We ran RPBE//r2SCAN+rVV10 on the reaction Ga* + F* + Hhfac(g) → Ga(hfac)* + HF(g) at the added Ga atom (originally bonded to 6 F) on GaF3(01-12) slab with one more GaF3 unit (A = 2.01 nm² per surface cell) (remark: not checked against measurements) and found that its reaction energy of the ligand's uptake is 0.12 eV.